Simulation summary

Crystal	Symmetry	Case	Method	Remark	Specific surface energy [J m⁻²]	lab value
Hf6ZnN3(30-2)	P21/m, no. 11	-	r²SCAN	-	1.86	-
Ge3Sb4O12(110)	I-43d, no. 220	-	r²SCAN	-	0.68	-
SnTi4C3(10-11)	P63/mmc, no. 194	-	r²SCAN	-	2.06	-
ordered Sn0.25Ge0.75(210)	P-4m2, no. 115	-	r²SCAN	-	0.97	-
Sn7AlBe8As16(105)	I-4, no. 82	-	r²SCAN	-	0.90	-
Hf3ZrO	Cm	(110) surface	r2SCAN+rVV10	-	2.36	-
NiHg7Cs8H8F48(010)	Cm, no. 8	nonmagnetic calculation	r²SCAN	may be polar	0.20	-
Li2BaTe2	I4/mmm	(001) surface	r²SCAN	-	0.50	-
Magnéli phase V5O9	P-1	(121) surface	r2SCAN+U+rVV10	-	1.14	-
Ba3Mn2O8	R-3m	(01-18) surface	r2SCAN+rVV10	-	0.78	-
HfMgO3(10-14)	R3c, no. 161	-	r²SCAN	may be polar	1.92	-
antifluorite Mg2Ge(111)	-	-	r2SCAN+rVV10	-	0.76	-
V2O5P(213)	I41/amd, no. 141	-	r²SCAN	-	1.36	-
SnRh3B(101)	I4/mcm, no. 140	-	r²SCAN	-	1.83	-
CdBe2Se3	Fdd2	(132) surface	r²SCAN	-	0.42	-
Sn7Mn5(312)	I4mm, no. 107	-	r²SCAN	-	0.76	-
AlIn2Sb3(116)	I-4m2, no. 119	-	r²SCAN	-	0.50	-
Cr(221)	Pm-3n, no. 223	nonmagnetic calculation	r²SCAN	-	3.88	Cr (bcc, Im-3m): mean surface energy = 2.2 J/m²
BiRbO2(130)	C2/c, no. 15	-	r2SCAN+rVV10	-	0.40	-
CeAu2Al2	P4/nmm	(110) surface	r²SCAN	-	1.38	-
ScLaSrO4(111)	Cmc21, no. 36	-	r²SCAN	-	1.09	-
Ca3NiTi8F40	Cm	(111) surface	r²SCAN	perhaps lowered by a distortion	0.21	-
PbBa2GeO5(001)	P21, no. 4	-	r²SCAN	-	0.42	-
Sc3SbS(24-1)	C2/c, no. 15	-	r2SCAN+rVV10	-	1.08	-
In3CuNd2(01-12)	P3m1, no. 156	-	r²SCAN	-	0.99	-
Os3Ge7(321)	Im-3m, no. 229	-	r²SCAN	-	1.33	-
Ti2Ge(332)	I4/mcm, no. 140	-	r²SCAN	-	2.08	-
Be8AuGe7As16(103)	I-4, no. 82	-	r²SCAN	-	0.91	-
NbZr4C4(310)	I4/m, no. 87	-	r²SCAN	-	1.87	-
NbCu2KS4(010)	Ama2, no. 40	-	r²SCAN	-	0.13	-
SrB4S7(010)	Pmn21, no. 31	-	r²SCAN	-	0.42	-
tetragonal gamma-AlLiO2(210)	-	-	r²SCAN	-	1.66	-